{"formula": "adsorbate-free Si(001)-(2×1)", "case": "reaction B2H6(g) → BH3* + BH3* (dissociative adsorption; the two halves go to opposite ends of two neighbouring dimers) at whichever two nearby dimer atoms give the lowest path (bare Si and bare Si), 2.36 nm² cell", "xc": "transition-state theory on r²SCAN+rVV10", "remark": "this method missed its lab check on barriers", "log10 of the rate of crossing the barrier in s⁻¹ (from the gas at 1 Torr, per free site, 400 °C)": 4.7, "log10 of the rate of crossing the barrier in s⁻¹ (from the gas at 1 Torr, per free site, 600 °C)": 4.2, "log10 of the rate of crossing the barrier in s⁻¹ (from the gas at 1 Torr, per free site, 800 °C)": 3.9, "log10 of the rate of crossing the barrier in s⁻¹ (from the gas at 1 Torr, per free site, 1000 °C)": 3.7}
{"formula": "α-cristobalite SiO2(101) surface with a single-silanol density of 4.9 nm⁻²", "case": "reaction O-Mn(EtCp)* + H2 → O-MnH* + EtCpH (co-reactant's ligand exchange; following O-H* + Mn(EtCp)2 → O-Mn(EtCp)* + EtCpH; the grafted Mn is bonded to one O and one OH of the surface), 1.63 nm² cell", "xc": "transition-state theory on rev-vdW-DF2//r²SCAN+rVV10", "remark": "r2SCAN+rVV10 missed its lab check on barriers; the products lie above the transition state", "log10 of the rate of crossing the barrier in s⁻¹ (from the gas at 1 Torr, per free site, 100 °C)": -9.6, "log10 of the rate of crossing the barrier in s⁻¹ (from the gas at 1 Torr, per free site, 200 °C)": -6.8, "log10 of the rate of crossing the barrier in s⁻¹ (from the gas at 1 Torr, per free site, 300 °C)": -4.9, "log10 of the rate of crossing the barrier in s⁻¹ (from the gas at 1 Torr, per free site, 400 °C)": -3.6}
{"formula": "β-Si3N4(0001) with respective NH2 and NH surface densities of 6.0 and 6.0 nm⁻²", "case": "reaction N-Zr(NH2)(NMe2)2* + NH3 → N-Zr(NH2)2(NMe2)* + HNMe2 (co-reactant's ligand exchange; following N-H* + Zr(NMe2)4 → N-Zr(NMe2)3* + HNMe2 and then N-Zr(NMe2)3* + NH3 → N-Zr(NH2)(NMe2)2* + HNMe2; the grafted Zr is bonded to one NH and one NH2 of the surface), 1.50 nm² cell", "xc": "transition-state theory on HSE06-D3(BJ)//r²SCAN+rVV10", "remark": "r2SCAN+rVV10 missed its lab check on barriers; the products lie above the transition state", "log10 of the rate of crossing the barrier in s⁻¹ (from the gas at 1 Torr, per free site, 100 °C)": -0.7, "log10 of the rate of crossing the barrier in s⁻¹ (from the gas at 1 Torr, per free site, 200 °C)": -0.1, "log10 of the rate of crossing the barrier in s⁻¹ (from the gas at 1 Torr, per free site, 300 °C)": 0.4, "log10 of the rate of crossing the barrier in s⁻¹ (from the gas at 1 Torr, per free site, 400 °C)": 0.7, "log10 of the rate constant of crossing the barrier in s⁻¹ (from the adsorbed state, 100 °C)": 3.3, "log10 of the rate constant of crossing the barrier in s⁻¹ (from the adsorbed state, 200 °C)": 5.4}
{"formula": "Ge(111) with a monolayer of H (one on each outermost Ge atom)", "case": "etch step (*Ge)Ge(OH)3 + HF(g) → *GeH + GeF(OH)3(g) (HF breaking the last Ge-Ge back bond; once the site has reacted with 2 H2O), 1.25 nm² cell", "xc": "transition-state theory on r²SCAN+rVV10", "remark": "this method missed its lab check on barriers", "log10 of the rate of crossing the barrier in s⁻¹ (from the gas at 1 Torr, per free site, 25 °C)": -18.4, "log10 of the rate of crossing the barrier in s⁻¹ (from the gas at 1 Torr, per free site, 250 °C)": -9.5, "log10 of the rate of crossing the barrier in s⁻¹ (from the gas at 1 Torr, per free site, 600 °C)": -4.6, "log10 of the rate constant of crossing the barrier in s⁻¹ (from the adsorbed state, 25 °C)": -17.0, "log10 of the rate constant of crossing the barrier in s⁻¹ (from the adsorbed state, 250 °C)": -4.4, "log10 of the rate constant of crossing the barrier in s⁻¹ (from the adsorbed state, 600 °C)": 2.4}